DFT results

MS-PBEl gives Sn4AuPdAg [P2/m, #10] (remark: doubtful: it includes the strain energy of another functional's geometry) a formation energy referenced to the R-3m phases of Pd2AuSn4 and Ag2AuSn4 of 5.733 meV/atom.